First-principles data

GGA-PBEsol gives monoclinic ZnInSiN$_3$ in Cc a mean electron mass of 0.23 m_e.